Calculated properties

formula	space group	functional	remark	computed excess of the optical onset over the energy gap [eV]	optical absorption edge at 10 μm⁻¹ (direct transitions only) [eV]	direct optical absorption coefficient α at λ = 589 nm [per μm]	ideal PCE at 0.5 μm absorber thickness (direct transitions only) [%]
ordered SnSe₀.₅S₁.₅	Pmn2₁	r2SCAN+rVV10 shifted to the HSE06 gap	-	0.63	2.80	0.40	13.0
LiHI₃	P-1	r2SCAN+rVV10 shifted to the HSE06 gap	-	0.27	2.90	0.00	7.0
Na₂ErYTe₄	P2/m	r2SCAN+rVV10 shifted to the HSE06 gap	4f levels left out	1.07	2.99	0.0077	3.8
BiS₂	P2₁	r2SCAN shifted to the HSE06 gap+SOC	-	0.15	1.59	22	27.9